Compound, Symmetry, Theory, Remark, Result, expt.
Sr₂LuBiO₆, "P2₁/c, monoclinic", DFT-r2SCAN, -, band-gap shift per unit pressure 41.8 meV/GPa; computed slope of E_g versus the natural logarithm of volume -5.65 eV; computed direct-gap volume deformation potential a_V -5.81 eV; bulk modulus of elasticity 135 GPa, -
LaGaOSe₂, "Pca2₁, orthorhombic", DFT-r2SCAN, -, band-gap shift per unit pressure -83.9 meV/GPa; computed slope of E_g versus the natural logarithm of volume 4.66 eV; computed direct-gap volume deformation potential a_V 4.66 eV; bulk modulus of elasticity 55.5 GPa, -
LiMgAl₃H₁₂, "P2₁/c, monoclinic", DFT-r2SCAN, -, band-gap shift per unit pressure -140 meV/GPa; computed slope of E_g versus the natural logarithm of volume 1.51 eV; computed direct-gap volume deformation potential a_V 1.74 eV; bulk modulus of elasticity 10.8 GPa, -
Cu₃TaTe₃Se, "R3m, rhombohedral", r²SCAN+rVV10, -, band-gap shift per unit pressure -38.2 meV/GPa; computed slope of E_g versus the natural logarithm of volume 1.49 eV; computed direct-gap volume deformation potential a_V 1.74 eV; bulk modulus of elasticity 38.8 GPa, -
CsRb₂Au₃Sb₂, "R-3m, rhombohedral", r²SCAN+rVV10, -, band-gap shift per unit pressure -88.8 meV/GPa; computed slope of E_g versus the natural logarithm of volume 1.93 eV; computed direct-gap volume deformation potential a_V 0.31 eV; bulk modulus of elasticity 21.8 GPa, -
BaNdCuO₂(BO₃), "P4bm, tetragonal", DFT-r2SCAN, 4f levels left out; 4f moments left out, band-gap shift per unit pressure 5.7 meV/GPa; computed slope of E_g versus the natural logarithm of volume -0.65 eV; computed direct-gap volume deformation potential a_V 0.56 eV; d ln M/d ln V 0.00; bulk modulus of elasticity 114 GPa, -
BaLaAuTe₂Se, "Cmcm, orthorhombic", r²SCAN+rVV10, -, band-gap shift per unit pressure -49.4 meV/GPa; computed slope of E_g versus the natural logarithm of volume 2.21 eV; computed direct-gap volume deformation potential a_V 0.56 eV; bulk modulus of elasticity 44.7 GPa, -
SrMgSbF, "P4/nmm, tetragonal", DFT-r2SCAN, -, band-gap shift per unit pressure -9.0 meV/GPa; computed slope of E_g versus the natural logarithm of volume 0.41 eV; computed direct-gap volume deformation potential a_V 0.54 eV; bulk modulus of elasticity 45.4 GPa, -
C₄H₅AgN₄S₂, "P-1, triclinic", r²SCAN+rVV10, -, band-gap shift per unit pressure -97.4 meV/GPa; computed slope of E_g versus the natural logarithm of volume 1.27 eV; computed direct-gap volume deformation potential a_V 1.52 eV; bulk modulus of elasticity 13.0 GPa, -
Cs₃V₂Cl₉, "P6₃/mmc, hexagonal", r²SCAN+U+rVV10, -, band-gap shift per unit pressure -66.8 meV/GPa; computed slope of E_g versus the natural logarithm of volume 1.11 eV; computed direct-gap volume deformation potential a_V 0.78 eV; d ln M/d ln V 0.02; bulk modulus of elasticity 16.6 GPa, -
LaY15O24, C2, DFT-r2SCAN, -, band-gap shift per unit pressure 23.5 meV/GPa; computed slope of E_g versus the natural logarithm of volume -3.43 eV; computed direct-gap volume deformation potential a_V -3.83 eV; bulk modulus of elasticity 146 GPa, -
W₃MoTe₆Se₂, "P-6m2, hexagonal", r²SCAN+rVV10, -, band-gap shift per unit pressure 28.9 meV/GPa; computed slope of E_g versus the natural logarithm of volume -1.02 eV; computed direct-gap volume deformation potential a_V -1.02 eV; bulk modulus of elasticity 35.3 GPa, -
SrPdF₆, "R-3, rhombohedral", DFT-r2SCAN, -, band-gap shift per unit pressure -20.0 meV/GPa; computed slope of E_g versus the natural logarithm of volume 0.39 eV; computed direct-gap volume deformation potential a_V 0.00 eV; bulk modulus of elasticity 19.4 GPa, -
C9H5BrO2, P21, r²SCAN+rVV10, -, band-gap shift per unit pressure -84.5 meV/GPa; computed slope of E_g versus the natural logarithm of volume 1.15 eV; computed direct-gap volume deformation potential a_V 0.78 eV; bulk modulus of elasticity 13.6 GPa, -
Sb₂OF₈, "C2/m, monoclinic", r²SCAN+rVV10, -, band-gap shift per unit pressure -35.0 meV/GPa; computed slope of E_g versus the natural logarithm of volume 0.33 eV; computed direct-gap volume deformation potential a_V 0.32 eV; bulk modulus of elasticity 9.3 GPa, -
Cs₂LiRh₃F₁₂, "R-3m, rhombohedral", DFT-r2SCAN, -, band-gap shift per unit pressure 53.0 meV/GPa; computed slope of E_g versus the natural logarithm of volume -2.53 eV; computed direct-gap volume deformation potential a_V -2.59 eV; bulk modulus of elasticity 47.7 GPa, -
Y₂SiS₅, "P2₁/c, monoclinic", DFT-r2SCAN, -, band-gap shift per unit pressure -29.5 meV/GPa; computed slope of E_g versus the natural logarithm of volume 2.03 eV; bulk modulus of elasticity 68.8 GPa, -
La3Al2TiO9, C2/m, r²SCAN+U, -, band-gap shift per unit pressure -15.1 meV/GPa; computed slope of E_g versus the natural logarithm of volume 3.03 eV; computed direct-gap volume deformation potential a_V 2.54 eV; d ln M/d ln V 0.21; bulk modulus of elasticity 200 GPa, -
anatase-type ZrO2, I41/amd, DFT-r2SCAN, -, band-gap shift per unit pressure 11.8 meV/GPa; computed slope of E_g versus the natural logarithm of volume -2.17 eV; computed direct-gap volume deformation potential a_V -2.50 eV; bulk modulus of elasticity 184 GPa, ZrO2 (phase not stated): bulk modulus = 212 GPa
Ca₂P₂O₇, "C2/m, monoclinic", DFT-r2SCAN, -, band-gap shift per unit pressure 45.9 meV/GPa; computed slope of E_g versus the natural logarithm of volume -4.52 eV; computed direct-gap volume deformation potential a_V -4.72 eV; bulk modulus of elasticity 98.5 GPa, -
CaMg₁₄CrO₁₆, "Pmmm, orthorhombic", r²SCAN+U, -, band-gap shift per unit pressure 5.5 meV/GPa; computed slope of E_g versus the natural logarithm of volume -0.88 eV; d ln M/d ln V 0.04; bulk modulus of elasticity 160 GPa, -
Rb2Pb4O7, P-1, DFT-r2SCAN, -, band-gap shift per unit pressure 27.8 meV/GPa; computed slope of E_g versus the natural logarithm of volume -1.04 eV; computed direct-gap volume deformation potential a_V -1.01 eV; bulk modulus of elasticity 37.5 GPa, -
CoSnO₃, "R-3, rhombohedral", r²SCAN+U, -, band-gap shift per unit pressure 8.0 meV/GPa; computed slope of E_g versus the natural logarithm of volume -1.37 eV; computed direct-gap volume deformation potential a_V -1.27 eV; d ln M/d ln V 0.01; bulk modulus of elasticity 170 GPa, -
BaAuScTe₂Se, "Cmcm, orthorhombic", r²SCAN+rVV10, -, band-gap shift per unit pressure -37.6 meV/GPa; computed slope of E_g versus the natural logarithm of volume 1.88 eV; computed direct-gap volume deformation potential a_V 1.53 eV; bulk modulus of elasticity 50.0 GPa, -